{"compound": "Cs₂Hg₃Sn₂S₈", "space_group": "P1̄, #2", "system": "point defect Ga(Hg) (3-fold site), site fraction 1/6", "method": "LDA", "calculated maximum bandgap in the neighbourhood of the Fermi energy [eV]": 1.307, "calculated gap between the highest occupied and lowest unoccupied levels [eV]": 0.000}